| compound | symmetry | method | result |
|---|---|---|---|
| CuNb2Te4 | P3m1 | r2SCAN+rVV10 | EFG Vzz (Cu) -2.71 ×10²¹ V/m²; EFG asymmetry (Cu) 0.00; Cu NQCC (absolute value) 14.4 MHz; highest pure quadrupole resonance frequency of copper 7.22 MHz |
| Mg2Pt2Ge | C2/c | DFT-r2SCAN | EFG Vzz (Mg) -1.35 ×10²¹ V/m²; EFG asymmetry (Mg) 0.63; Mg NQCC (absolute value) 6.47 MHz; highest pure quadrupole resonance frequency of magnesium 1.82 MHz; EFG Vzz (Ge) -6.69 ×10²¹ V/m²; EFG asymmetry (Ge) 0.48 |
| AgV3O8 | #12 | DFT-r2SCAN | EFG Vzz (Ag) 7.17 ×10²¹ V/m²; EFG asymmetry (Ag) 0.99 |
| HfRhIn5 | #123 | DFT-r2SCAN | EFG Vzz (Hf) -6.87 ×10²¹ V/m²; EFG asymmetry (Hf) 0.00; Hf NQCC (absolute value) 560 MHz; highest pure quadrupole resonance frequency of hafnium 120 MHz; EFG Vzz (Rh) 0.71 ×10²¹ V/m²; EFG asymmetry (Rh) 0.00 |
| NaNd2IrO6 | P21/c | DFT-r2SCAN | EFG Vzz (Na) 1.04 ×10²¹ V/m²; EFG asymmetry (Na) 0.48; Na NQCC (absolute value) 2.62 MHz; highest pure quadrupole resonance frequency of sodium 1.36 MHz |
| AgZn2InTe4 | #121 | r2SCAN+rVV10 | EFG Vzz (In) -2.57 ×10²¹ V/m²; EFG asymmetry (In) 0.00; In NQCC (absolute value) 47.9 MHz; highest pure quadrupole resonance frequency of indium 7.98 MHz; EFG Vzz (Te) -17.9 ×10²¹ V/m²; EFG asymmetry (Te) 0.97 |
| YWO4 | #65 | r2SCAN+U | EFG Vzz (Y) 1.75 ×10²¹ V/m²; EFG asymmetry (Y) 0.21; EFG Vzz (W) 27.5 ×10²¹ V/m²; EFG asymmetry (W) 0.49 |
| Na2MgGeSe4 | #121 | DFT-r2SCAN | EFG Vzz (Na) -0.46 ×10²¹ V/m²; EFG asymmetry (Na) 0.99; Na NQCC (absolute value) 1.15 MHz; highest pure quadrupole resonance frequency of sodium 0.660 MHz; EFG Vzz (Mg) -0.98 ×10²¹ V/m²; EFG asymmetry (Mg) 0.00 |
| scandium trialuminide | #139 | DFT-r2SCAN | EFG Vzz (Sc) -0.67 ×10²¹ V/m²; EFG asymmetry (Sc) 0.00; Sc NQCC (absolute value) 3.55 MHz; highest pure quadrupole resonance frequency of scandium 0.761 MHz |
| Rb4La3PuSe8 | #166 | r2SCAN+rVV10 | EFG Vzz (La) 4.66 ×10²¹ V/m²; EFG asymmetry (La) 0.19; La NQCC (absolute value) 23.2 MHz; highest pure quadrupole resonance frequency of lanthanum 4.96 MHz |
| double perovskite NaBa2ReO6 | - | DFT-r2SCAN | EFG Vzz (Na) 0.00 ×10²¹ V/m²; EFG Vzz (Ba) 0.00 ×10²¹ V/m²; EFG Vzz (Re) 0.00 ×10²¹ V/m²; EFG Vzz (O) 0.23 ×10²¹ V/m²; EFG asymmetry (O) 0.00; O NQCC (absolute value) 0.143 MHz |
| CaMgPd2Ge2 | #164 | DFT-r2SCAN | EFG Vzz (Ca) -0.69 ×10²¹ V/m²; EFG asymmetry (Ca) 0.00; Ca NQCC (absolute value) 0.684 MHz; highest pure quadrupole resonance frequency of calcium 0.147 MHz; EFG Vzz (Mg) 1.13 ×10²¹ V/m²; EFG asymmetry (Mg) 0.00 |